First-principles data

| Formula | Space group | Case | Functional | Result |
|---|---|---|---|---|
| (110) Pb5S4Se surface | I4/m | 13.3 Å slab | r²SCAN | ionization potential (IP) 4.73 eV |
| LuRhSn | P31m | Pt substituting for Rh (next to 6 Lu and 3 Sn), 1 in 9 | r²SCAN | substitutional energy -0.88 eV |
| (11-20) RbZnP surface | P63/mmc | 6.1 Å slab | LDA | ionization potential (IP) 3.78 eV |
| GaAl4AsSb4 | R3m | (11-20) surface, 4.3 Å film | HISS | ionization potential (IP) 5.86 eV |